DFT (r2SCAN) gives CaCdFe2Ge4O12 (C2) a Ca–neighbour distance averaged over the 8 closest atoms of 2.505 angstrom and a Cd–neighbour distance averaged over the 8 closest atoms of 2.523 angstrom.